First-principles data

Compound, Functional, Remark, Result
the reaction CO* → C* + O* on Al/Cu-terminated θ-CuAl2(101), rev-vdW-DF2, this method missed its lab check, activation barrier relative to the adsorbed reactant 0.57 eV; ETS relative to the gas-phase reactant -0.13 eV
fragmentation of surface-bound AlCp(N(CH₃)₂)2 into Al(N(CH₃)₂)2 and cyclopentadienyl adsorbates on the aluminum/iridium-terminated (110) facet of IrAl, r2SCAN+rVV10//rev-vdW-DF2, "the same calculation in rev-vdW-DF2 missed its lab check; an adsorbate's ring lies on the surface, and has nearly left its metal; the barrier may be too low, as DFT didn't follow the whole path", activation barrier relative to the adsorbed reactant 0.60 eV